First-principles data

compound & space group & case & expt. & method & remark & result \\
\hline
AlTaN$_2$O & Fmmm & - & - & MACE-MPA-0 (machine-learned potential) & - & formation enthalpy -1.04 eV per atom \\
MgSnAs$_2$ & R3m & -1.5% [0001] uniaxial strain & - & LDA & doubtful & DOS near E$_F$ (about ±0.2 eV) 0.095 states/eV per atom \\
Pb2SbNbO6 & Amm2 & -1% biaxial strain in the (010) plane & - & MACE-MPA-0 (machine-learned potential) & - & mean atomic volume 19.5 A^3/atom \\
CsO$_3$Br & R3m & - & - & PBE & - & theoretical band gap E$_g$ 4.18 eV \\
NiFe$_3$N & Pm$\bar{3}$m & - & saturation moment per atom 1.44 μB & LDA & - & magnetization M 1.24 μ_B/atom \\
HfZr$_2$TiN$_4$ & Pmm2 & (001) biaxial strain, ε = +1.5% & - & LDA & - & DOS near E$_F$ (about ±0.2 eV) 0.365 states/eV per atom \\
NbSi5C6 & P3m1 & - & - & PBEsol & - & mean atomic volume 10.9 A^3/atom \\
Sc$_3$Al$_2$N$_5$ & Immm & - & - & PBEsol & - & bulk modulus K 227 GPa \\
Ga$_2$Al$_2$SbPAs$_2$ & Aem2 & (010) biaxial strain, ε = -3% & - & HSE06 & - & theoretical band gap E$_g$ 1.10 eV \\
Ir$_2$PtNiAl$_4$ & Pm & - & - & PET-OMat-S (machine-learned potential) & - & wavenumber of the lowest-lying optical phonon at the Brillouin zone centre (negative if imaginary) 77.48 cm^-1 \\
MgZnS$_{10}$ & C2/m & constrained to the MgCdS$_{10}$ lattice & - & GLLB-SC & doubtful & hole effective mass (harmonic mean over directions) 0.710 m0 \\
Rb$_2$LiCrF$_6$ & Fm$\bar{3}$m & - & - & PBE+U & - & unit-cell edge length a 8.337 Å \\
stishovite (SiO2) & P42/mnm & - & - & revPBE & - & total energy with respect to the P41212 structure 283.9 meV/atom \\
D022 TaAl3 & I4/mmm & - & - & PBEsol & - & wavenumber of the lowest-lying optical phonon at the Brillouin zone centre (negative if imaginary) 162.2 cm^-1 \\
orthorhombic Ni$_3$Sb & - & +1% [001] uniaxial strain & - & PBE & - & DOS near E$_F$ (about ±0.2 eV) 0.772 states/eV per atom; elastic strain energy 0.509 meV/atom; uniaxial normal stress (compression negative) 1.329 GPa \\
AuNi$_3$ & Pm$\bar{3}$m & - & - & EAM (force field) & - & wavenumber of the lowest-lying optical phonon at the Brillouin zone centre (negative if imaginary) 132.6 cm^-1 \\